Computed values

1. vacuum-separated Hf$_{0.5}$Zr$_{0.5}$O$_2$ (010) slab containing 6 cation planes and constructed from the non-centrosymmetric orthorhombic structure (space group Pca2_1), spontaneous polarization along c, Hf/Zr/Hf/Zr plane sequence, top and bottom surfaces each with 1 H$_2$O added per 27 Å²: LDA on r2SCAN+rVV10 geometries (remark: the same calculation in r2SCAN+rVV10 missed its lab check; the bare film is only metastable) integral adsorption energy per H$_2$O, starting from the uncovered film (negative for exothermic uptake) -2.227 eV
2. wurtzite GaN (P6$_3$mc, #186), scandium–vacancy defect pair (Sc$_{\mathrm{Ga}}$–V$_{\mathrm{N}}$), charge -1, spin 1, about Cs symmetry, nucleus: Ga with 4 N at 1.94 to 1.95 Å, 5.08 Å from the atom with the most spin: HSE06 (remark: the ground state is unsure) ∫(ρ↑ − ρ↓) dV over the atom's Voronoi cell 0.012 electrons, s contribution to the site's PAW-sphere spin magnetisation 0.004 electrons, integrated p spin density inside the atomic PAW sphere 0.006 electrons, d contribution to the site's PAW-sphere spin magnetisation 0.002 electrons